First-principles data

Q: What does LDA give for Cs₂ScLuS₄ in P3̄m1?
A: The hole mass (harmonic mean over directions) is 0.591 m_e.

Q: What does PET-MAD-S 1.6 (machine-learned potential) give for ScPdCu in I4mm?
A: The bulk modulus is 103 GPa.

Task: estimate the HSE12s result for D019 Ti₃Ga.
Answer: calculated band gap 0.00 eV

Q: What does PBEsol give for CuScCl4 in I-4?
A: The formation energy is -1.51 eV/atom.

Task: estimate the r²SCAN+SOC result for Sr₂Cu₂InSi in P4mm.
Answer: density of states within about 0.2 eV of the Fermi level 0.466 states/eV per atom

Task: estimate the SevenNet-l3i5 (machine-learned potential) result for NiCuTe in F4̄3m.
Answer: shear modulus (Hill average) 16.89 GPa, Young's modulus (Hill average) 47.86 GPa, elastic constant C11 112.8 GPa, elastic constant C12 87.47 GPa, elastic constant C44 20.50 GPa and Poisson's ratio (Hill average) 0.417

Task: estimate the HSE06 result for Co₂NiGe₂ in R3m.
Answer: volume 11.7 Å³/atom

Q: What does r²SCAN give for In₄NPAs₂ in R3m (-1% axial strain in the [11̄00] direction)?
A: The volume is 24.3 Å³/atom.